Computed values

pristine RuAl (110) facet, surface Ru atom (bonded to 6 Al and 4 Ru, and to C and Si of the adsorbate; 0.3 Å above the adsorbate-free surface's top heavy atom) beside reacted SiMe3(NHSiMe3) (split into C5H16NSi2 (on Ru) and CH3 (on Ru)), adsorbed at a surface density of 1.00 × 10¹⁴ per cm² by r2SCAN ΔSCF on r2SCAN+rVV10 geometries (remark: its lab check passed, but had no case like this; other products may be lower) => EB(Ru 3d5/2) − EB(substrate Ru 3d5/2) 0.42 eV, Ru 3d5/2 BE shift from the substrate line (initial-state part only) 0.42 eV, final-state (screening) contribution to the Ru 3d5/2 binding energy shift from the substrate line 0.00 eV